Calculated properties

Q: What does r2SCAN give for tantalum grain boundary diffusion in fcc copper at the Σ9 (221)[1-10] symmetric tilt GB (remark: this method missed its lab check)?
A: The diffusion activation energy along [1-10], including any defect formation is 1.21 eV and the diffusion activation energy along [11-4], including any defect formation is 1.43 eV.